Simulation summary

Within HSE06, an O atom (bonded to 2 Si at 1.62 to 1.69 Å with an angle of 140°; 3.4 Å from the defect's centre; 1.0 Å into the amorphous SiO2 from the Si/SiO2 interface at the channel's upper face) at a Si dangling bond (backed by three Si) (charge -1; 0.2 Å into the Si from the Si/SiO2 interface at the channel's upper face) in a stack of (001) silicon with ZrO2 over an interlayer of SiO2 (remark: one small model of the interface) is found to have an IAO atomic charge of oxygen in the electronic ground state of -0.91 e.
Within HSE06, an O atom (bonded to 2 Si at 1.64 to 1.65 Å with an angle of 139°; 2.1 Å from the defect's centre; 1.1 Å into the amorphous SiO2 from the interface) at a Si vacancy (charge -2; 0.7 Å into the 4H-SiC from the interface) in a stack of SiO2/4H-SiC(11-20) stack (remark: one small model of the interface; atoms move off their sites; not converged with the cell's size) is found to have an IAO atomic charge of oxygen in the electronic ground state of -0.90 e.
An O atom (bonded to 4 La at 2.37 to 2.52 Å; 2.7 Å from the defect's centre; 3.1 Å into the amorphous La2O3 from the interface) at an O vacancy (charge +1; spin moment 1 μB; 3.5 Å into the amorphous La2O3 from the interface) in a stack of amorphous La2O3 on amorphous HfO2 was studied in HSE06 (remark: one small model of the interface), where its IAO atomic charge of oxygen in the electronic ground state equals -0.71 e.
An O atom (bonded to 1 Si at 1.60 Å and 1 Hf at 2.00 Å with an angle of 127°; 2.9 Å from the defect's centre; 1.2 Å into the amorphous SiO2 from the interface) at an O vacancy with added N (charge -1; 0.8 Å into the orthorhombic Hf0.5Zr0.5O2 from the interface) in a stack of Hf0.5Zr0.5O2 (orthorhombic, (100) orientation) on SiO2 (amorphous) was studied in HSE06 (remark: one small model of the interface; the alloy is an ordered stand-in), where its IAO atomic charge of oxygen in the electronic ground state equals -0.86 e.